Calculated properties

crystal	symmetry	functional	computed energy gap including spin-orbit interaction [eV]	measured
SnTaS2	P6_3/mmc	DFT-HSE06	0.00	band gap 0 eV (a metal, no gap)
La3PTe2	Immm	DFT-HSE06	0.00	-
Ca3Ni6Sb5	Pmmn	DFT-r2SCAN	0.00	-
Hf	P6_3/mmc	DFT-r2SCAN	0.00	Hf (phase not stated): band gap 0 eV (a metal, no gap)
ordered Hf0.5Zr0.5Si	Pmn2_1	DFT-HSE06	0.00	-
SnSe	P6_3/mmc	r2SCAN+rVV10	0.00	SnSe (phase not stated): band gap 0.9 eV (indirect, bulk)
Co3CuSb12	R-3	DFT-r2SCAN	0.00	-
LiAcCu2Sb2	P-3m1	DFT-HSE06	0.00	-
La2Ni4Ge3Sb	P-4m2	DFT-r2SCAN	0.00	-
V2PdPt5	Pbam	DFT-r2SCAN	0.00	-
Cm4BCl5	C2/m	r2SCAN+rVV10	0.00	-
Sr2CaPd4Sn3	P-4m2	DFT-r2SCAN	0.00	-